Simulation summary

crystal  symmetry  case  method  remark  result
Ti2Re  P-3m1  -  r²SCAN  -  density 10.01 g/cm³; energy above competing phases 4 meV/atom; cohesive energy 5.98 eV/atom; states at Fermi level 0.85 per eV per atom
Ni3AuN  Pm-3m  -  OFR2  the magnetic order is undecided  magnetic moment 0.13 μB per atom
YSn2O3Cl  P4/nmm  -  r²SCAN  -  volume 17.5 Å³ per atom
LuHf2ZrN5  Cmc2_1  -  r²SCAN  -  calculated least direct gap 0.92 eV
Zr2TlB3  P-3m1  -  r²SCAN  -  volume 13.7 Å³ per atom
Sr3BiVO8  R3m  -  r²SCAN  -  formation energy -2.48 eV per atom
(10-11) molybdenum tetraboride surface  R-3m  -  r2SCAN+rVV10  -  work function 5.66 eV
InCrNbO7  Pca21  (010) surface  band alignment in G0W0 (on r2SCAN's bands)  -  ionisation energy by G0W0 9.72 eV; electron affinity by G0W0 at the most stable face 6.00 eV
magnesium metastannate  Ibca  -  HSE06  -  formation energy -2.13 eV per atom
Mo4AgB4Sb  I-42m  -  r²SCAN  -  calculated band gap 0.00 eV
CrMn4Si2  Ibam  -  r²SCAN  -  bulk modulus 87 GPa
(210) Sr2NiO4 surface  Pnma  -  r²SCAN  -  surface energy 0.67 J/m²
HfTaCo5Ni  Immm  -  r²SCAN  -  calculated band gap 0.00 eV
Sc2O2(SeO3)  P2_1/c  -  DD-r2SCANH with spin-orbit coupling  -  excess of the least direct gap over the band gap by DD-r2SCANH 0.07 eV
TlCu15Ga16Te32  P1  -  HSEsol  -  density 6.09 g/cm³; energy above competing phases 24 meV/atom
Nb3O7  P21/m  (100) surface  r2SCAN+rVV10  -  work function 4.18 eV
MoHg7As6P7  R3  -  r2SCAN+rVV10  -  volume 23.6 Å³ per atom
C17H23  P-3  -  r2SCAN+rVV10  -  volume 8.4 Å³ per atom
pyrochlore lutetium stannate  -  -  r²SCAN  -  volume 12.5 Å³ per atom
Yb4Mg2Sb2S3  P-3m1  -  r2SCAN+rVV10  -  formation energy -1.62 eV per atom
TmCu4Cd  F-43m  -  r²SCAN  -  shear modulus 57 GPa; Young's modulus 147 GPa
(001) CaNiIr surface  Imma  no spin  PBEsol  -  work function 3.35 eV
BaCa4O5  I4/m  -  r²SCAN  -  bulk modulus 102 GPa
NiPt2B  Pnma  -  r²SCAN  -  volume 11.9 Å³ per atom